Simulation summary

Compound  Space group  Method  Result
ZrTiCu4  P4/mmm  r2SCAN  reflectance at a wavelength of 450 nm 47 %; reflectance at a wavelength of 550 nm 51 %; reflectance at a wavelength of 633 nm 53 %; reflectance at a wavelength of 650 nm 54 %
Cs2KCeBr6  #225  r2SCAN+U  cerium 4f band centre (filled states only, valence band top at zero) -0.18 eV; Br 4p orbital occupancy per atom 5.6; bromine 4p band centre (filled states only, valence band top at zero) -2.41 eV
RbPrBeF6  #11  r2SCAN  E_form -3.85 eV per atom
C4H4ILiO5  #14  r2SCAN+rVV10  C46 0.2 GPa
La2Ni4GaSb3  #115  r2SCAN  Bader volume averaged over La sites 21.7 Å^3; Bader volume averaged over Ni sites 15.4 Å^3; Bader volume averaged over Ga sites 17.1 Å^3; Bader volume averaged over Sb sites 23.9 Å^3
C2H7NO3S  #14  r2SCAN+rVV10 shifted to the HSE06 gap  static refractive index n(0) 1.61; ε∞ 2.58; index of refraction at 589 nm 1.62; zero-frequency electronic birefringence Δn(0) 0.027; Δn(589 nm) 0.028; Vd 77
Pu3BiH3  Pm-3n  r2SCAN  occupied Bi 6p band center relative to the Fermi level -2.50 eV; H 1s orbital occupancy per atom 0.9; occupied H 1s band center relative to the Fermi level -5.28 eV
La2Ni4Ge3P  #99  r2SCAN  La 5d partial density of states at the Fermi level per eV per La atom 0.67; La 4f partial density of states at the Fermi level per eV per La atom 0.077; Ni 3d partial density of states at the Fermi level per eV per Ni atom 0.74; Ge 4s partial density of states at the Fermi level per eV per Ge atom 0.044; Ge 4p partial density of states at the Fermi level per eV per Ge atom 0.38; P 3p partial density of states at the Fermi level per eV per P atom 0.20